r2SCAN with semicore states gives an O atom (bonded to 2 In and 2 Zn at 1.98 to 2.20 Å) in InGaZnO4 in the amorphous state (pristine structure from quench run 4) (remark: such values missed their lab check; a learned potential made the glass) a ¹⁷O quadrupolar coupling constant C_Q of -1.95 MHz.